Simulation summary

## Cd3O2S (Cmc21)
DFT-HSE06 results
net spin moment: 0.0 μB per atom

## monoclinic ErSc3O6 (Cc, no. 9)
DFT-PBEsol results
remark: 4f moments left out
net spin moment: 0.0 μB per atom

## hexagonal Sc6RhTe2 (P-62m, no. 189)
DFT-r2SCAN results
net spin moment: 0.1 μB per atom

## tetragonal SrZrN2 (P4/nmm, no. 129)
DFT-r2SCAN results
net spin moment: 0.0 μB per atom